Formula & System & Method & Remark & Result \\
\hline
bare Ge(100), with buckled dimers (p(2×2)) & S atom (in F2S; bonded to 2 F, and to Ge of the surface) of reacted SF4 (split into F2S (on Ge) and 2 × F (on Ge)), coverage 0.78 per nm² & r2SCAN ΔSCF on r2SCAN+rVV10 geometries & not checked against measurements; other products may be lower; less sure, as electrons probably drifted into a level that the hole pulls down & core-level S 2p3/2 binding-energy shift (relative to S bonded to 4 F in gaseous SF4) -6.89 eV; final-state (screening) part of the S 2p3/2 shift (relative to S bonded to 4 F in gaseous SF4) -4.75 eV \\
clean In$_{0.5}$Ga$_{0.5}$As(110) surface & S atom (in F3S, which has no bond to the surface; bonded to 3 F) of reacted SF6 (split into F3S (with no bond to the surface), F (on In), F (on As) and F (on Ga)), at a coverage of 0.69/nm² & r2SCAN ΔSCF on r2SCAN+rVV10 geometries & not checked against measurements; the alloy is an ordered stand-in; other products may be lower; less sure, as electrons probably drifted into a level that the hole pulls down; a charge-transfer final state, so the main line may lie higher & core-level S 2p3/2 binding-energy shift (relative to S bonded to 6 F in gaseous SF6) -5.63 eV; final-state (screening) part of the S 2p3/2 shift (relative to S bonded to 6 F in gaseous SF6) -2.96 eV \\
Si(100)-(2×1), with one OH and one H on each dimer, and every OH on the same side of the row & S atom (in Cl2S, which has no bond to the surface; bonded to 2 Cl) of reacted SOCl2 (split into Cl2S (with no bond to the surface) and O (on Si)), coverage 0.85 per nm² & HSE06 ΔSCF on r2SCAN+rVV10 geometries & not checked against measurements; the surface is metastable, as it has a lower form; other products may be lower; less sure, as electrons probably drifted into a level that the hole pulls down; a charge-transfer final state, so the main line may lie higher & core-level S 2p3/2 binding-energy shift (relative to S bonded to O and 2 Cl in gaseous SOCl2) -5.37 eV \\
gaseous methanethiol (MeSH) & S atom (bonded to H and C), isolated molecule & CCSD(T) with a fixed core hole on r2SCAN+rVV10 geometries & - & core-level S 2p3/2 binding-energy shift (relative to S bonded to 2 H in gaseous H2S) -0.71 eV \\
pristine (10$\bar{1}$0)-oriented slab of wurtzite-phase ZnO & S atom (bonded to H and C, and to Zn of the surface) of intact adsorbed EtSH, at a coverage of 0.75/nm² & PBEsol ΔSCF on r2SCAN+rVV10 geometries & not checked against measurements; at best metastable, as a reacted form is lower & core-level S 2p3/2 binding-energy shift (relative to S bonded to H and C in gaseous EtSH) 0.29 eV \\